{"formula": "tetragonal Zr4RuBi2", "sg": "I4/mcm", "xc": "r2SCAN", "electrons per atom (filled shells, Bi 6p)": 3.7, "band centre from the Fermi level (filled shells, Bi 6p) [eV]": -2.82}